Calculated properties

When AgFeMo2O8 (C2/c) is calculated with r²SCAN+rVV10, the largest atom-resolved magnetic moment is 3.89 μ_B, the magnetisation μ0M is 0.00 T and the energy gain of the FM state over the most stable alternative spin configuration is -10 meV per magnetic atom. When the (0 0 1) surface plane of Ti3Re2Tl (P4/mmm) is calculated with RPBE, the Cl adsorption energy (RPBE) is -2.22 eV, the RPBE adsorption energy of OH is -1.57 eV and the DFT-RPBE adsorption energy of atomic chlorine minus that of OH is -0.648 eV. We ran r²SCAN+rVV10 on CaHgF4 (P4/mmm) and found that its mean atomic volume is 14 Å^3/atom. When interstitial Cu (Cu_i) in hexagonal Mg3BN3 is calculated with DFT (r2SCAN) (remark: may include the filling of a band), the Cu binding energy (one added atom) is -2.74 eV. We ran r²SCAN+rVV10 on a neutral Se vacancy (V_Se) in ordered CdSe0.75S0.25 (Pmn21) and found that its net moment change per monovacancy (ΔM_vac) is 0.00 μ_B. We ran DFT (r2SCAN) on In2Ga3P3S3 (Pmm2) and found that its theoretical density is 4.08 g/cm^3, its decomposition energy (negative if stable) is 32 meV per atom and its E_coh per atom is 3.54 eV/atom. We ran DFT (r2SCAN) on BiTa63N64 (Fm-3m) and found that its formation energy per atom is -0.9 eV/atom. We ran DFT (r2SCAN) on Ti3O (P-31c) and found that its bulk elastic modulus is 166 GPa. When HfMnNi6 (Fm-3m) is calculated with DFT (r2SCAN), the net spin moment is 0.7 Bohr magnetons per atom. We ran hybrid DFT (HSE06) on Cd2SeS (P3m1) and found that its net spin moment is 0.0 Bohr magnetons per atom. When hexagonal Rb2MnF6 is calculated with r²SCAN+U, the bulk elastic modulus is 26 GPa. When Cu3AsTe4 (Cm) is calculated with r²SCAN+rVV10, the theoretical density is 6.18 g/cm^3, the E_coh per atom is 3.11 eV/atom and the D(EF) is 0.417 per eV per atom.